We ran DFT-r2SCAN on Ga5Al2P4Sb3 (R3m) (biaxially strained by -1.2% in the (10-10) plane) and found that its volume is 23.6 Å³/atom.